First-principles data

The reaction B-O-H* + AlMe3 → B-O-AlMe2* + CH4 (next cycle's ligand exchange; following O-H* + BCl3 → O-BCl2* + HCl and then O-BCl2* + H2O → O-BCl(OH)* + HCl and then O-BCl(OH)* + H2O → O-B(OH)2* + HCl; the grafted B is bonded to one O of the surface) on α-cristobalite SiO2(101) with 4.9 single silanols per nm² (1.63 nm² cell) was studied in transition-state theory on RPBE//r2SCAN+rVV10 (remark: r2SCAN+rVV10 missed its lab check on barriers), where its base-10 logarithm of the forward reaction rate (s⁻¹ per vacant site) for the gaseous reactant at 1 Torr and 200 °C equals -1.5, its base-10 logarithm of the forward reaction rate (s⁻¹ per vacant site) for the gaseous reactant at 1 Torr and 300 °C equals -1.2, its base-10 logarithm of the forward reaction rate (s⁻¹ per vacant site) for the gaseous reactant at 1 Torr and 400 °C equals -1.0 and its common logarithm of the rate coefficient in s⁻¹ for reaction from the adsorbed state at T = 100 °C equals 9.8.

The reaction GeH3SiH3(g) + H* → SiH3* + GeH4(g) (exchange with a surface group; the two bonds swap partners) at a surface Ge atom on hydrogen-passivated germanium (110) surface (1.36 nm² supercell) was studied in transition-state theory on HSE06-D3(BJ)//r2SCAN+rVV10 (remark: not checked against measurements), where its log₁₀ of the rate of crossing the barrier from the gas, per free site, in s⁻¹, at p = 1 Torr and T = 300 °C equals -14.1, its log₁₀ of the rate of crossing the barrier from the gas, per free site, in s⁻¹, at p = 1 Torr and T = 400 °C equals -11.6, its log₁₀ of the rate of crossing the barrier from the gas, per free site, in s⁻¹, at p = 1 Torr and T = 500 °C equals -9.8, its log10 of the rate coefficient in s⁻¹ for crossing the barrier out of the adsorbed state at 300 °C equals -6.3, its log10 of the rate coefficient in s⁻¹ for crossing the barrier out of the adsorbed state at 400 °C equals -3.4 and its log10 of the rate coefficient in s⁻¹ for crossing the barrier out of the adsorbed state at 500 °C equals -1.4.